Calculated properties

compound & functional & remark & rate per path of hopping on the terrace (100 °C) [s⁻¹] & rate per path of hopping on the terrace (250 °C) [s⁻¹] & rate per path of hopping on the terrace (400 °C) [s⁻¹] \\
\hline
stepped V(110) surface with a single Zn adatom at a close-packed step & transition-state theory on PBEsol & the same calculation in r2SCAN+rVV10 missed its lab check on barriers; only a scale, as the barrier is under 3 kT & 7.2e+10 & 1.7e+11 & 2.7e+11 \\